At the DFT-r2SCAN level, Sn₃ZnO₄ [Pmm2] (remark: doubtful: it includes the strain energy of another functional's geometry) shows an energy of formation of -1.37 eV/atom.

According to MACE-MPA-0 (machine-learned potential), Co₆NiRuSi₁₆ [Fm3̄m] has an energy of formation of -0.44 eV/atom.

According to SevenNet-l3i5 (machine-learned potential), RbO [Immm] has an energy of formation of -1.01 eV/atom. In experiments on RbO (Immm), the formation enthalpy is -472 kJ/mol for Rb2O2 (298 K).

At the optB86b-vdW level, TaWGeSi₃ [Amm2] (remark: doubtful: it includes the strain energy of another functional's geometry) shows an energy of formation of -0.26 eV/atom.

According to DFT-PBEsol, Sc₃BiO₄Se₂ [Amm2] has an energy of formation of -2.45 eV/atom.

At the DFT-PBEsol level, TaW₂Mo₃ [Cmm2] shows an energy of formation of -0.04 eV/atom.

At the AM05 level, Hf₈B₃NO₄ [R3̄m] (remark: doubtful: it includes the strain energy of another functional's geometry) shows an energy of formation of -1.82 eV/atom.

According to DFT-PBE, Ba₃As₂O₈ [R3̄m] (remark: doubtful: it includes the strain energy of another functional's geometry) has an energy of formation of -2.24 eV/atom. As measured, it has a formation enthalpy of -3421 kJ/mol (298 K).

At the PET-OMat-S (machine-learned potential) level, CoNiSi₂ [Pmc2₁] shows an energy of formation of -0.51 eV/atom.

At the DFT-PBE level, ZrHf2TaNbN5 [Imm2] shows an energy of formation of -1.38 eV/atom.

At the RPBE level, melilite-type strontium magnesium disilicate (remark: doubtful: it includes the strain energy of another functional's geometry) shows an energy of formation of -2.76 eV/atom. In experiments on it, the formation enthalpy is -921.74 kcal/mol (298 K).

According to DFT-PBEsol, TaNb₂N₅ [Cmc2₁] has an energy of formation of -1.07 eV/atom.

At the PBE+D3(BJ) level, TaWMo₂S₅Se₃ [Pm] shows an energy of formation of -0.89 eV/atom.

At the LAK level, BaSrHf₆O₁₂ [R3m] (remark: doubtful: it includes the strain energy of another functional's geometry) shows an energy of formation of -3.09 eV/atom.

According to DFT (LDA), GaAl₂As₃ [I4̄m2] (remark: doubtful: it includes the strain energy of another functional's geometry) has an energy of formation of -0.43 eV/atom.

According to DFT (LDA), rhombohedral boron nitride has an energy of formation of -1.57 eV/atom. As measured, it has a formation enthalpy of -247.6 kJ/mol (r-BN (rhombohedral), 298 K, derived from measured w-BN to r-BN transformation enthalpy, transformation enthalpy calorimetry).

At the r²SCAN+D3(BJ) level, BiSbS3 [C2/m] (remark: doubtful: it includes the strain energy of another functional's geometry) shows an energy of formation of -0.40 eV/atom.

According to DFT (LDA), Cd₆SSe₃Te₂ [P3m1] (remark: doubtful: it includes the strain energy of another functional's geometry) has an energy of formation of -0.46 eV/atom.

At the DFT-PBEsol level, Sr₃CaZn₂N₄ [Amm2] shows an energy of formation of -0.68 eV/atom.

At the SevenNet-l3i5 (machine-learned potential) level, Y₂ScInN₄ [R3̄m] shows an energy of formation of -1.28 eV/atom.

At the DFT-PBE level, InGaAl₂O₆ [Cm] shows an energy of formation of -2.22 eV/atom.

According to DFT-PBEsol, a 2D form of MgSn₃O₄ has an energy of formation of -1.50 eV/atom.

According to DFT-PBEsol, Ti₂TaAlC₂ [P6₃mc] has an energy of formation of -0.79 eV/atom.

According to PBE+D3(BJ), a sheet of TiSnSe4 [C2/m] (1 layer) has an energy of formation of -0.58 eV/atom.

According to DFT-PBEsol, NiCu₅ [Cmmm] has an energy of formation of 0.00 eV/atom.

At the optB88-vdW level, Nb₂SeS₃Br₄ [Cm] (remark: doubtful: it includes the strain energy of another functional's geometry) shows an energy of formation of -1.10 eV/atom.

At the DFT-PBEsol level, Ag₃CuAu₂In₂ [Pmm2] shows an energy of formation of 0.03 eV/atom.

According to SCAN, ScVTa2O8 [Imm2] (remark: doubtful: it includes the strain energy of another functional's geometry) has an energy of formation of -3.20 eV/atom.

At the DFT (LDA) level, NiFe [P6̄m2] (remark: doubtful: it includes the strain energy of another functional's geometry) shows an energy of formation of 0.04 eV/atom.

At the DFT-PBE level, SrCaH₄ [Pmn2₁] shows an energy of formation of -0.53 eV/atom.

At the DFT-PBEsol level, Ga₄AlP₂As₃ [Cm] shows an energy of formation of -0.37 eV/atom.

According to DFT (LDA), NiAs-type SnCu [P6₃/mmc] has an energy of formation of 0.02 eV/atom.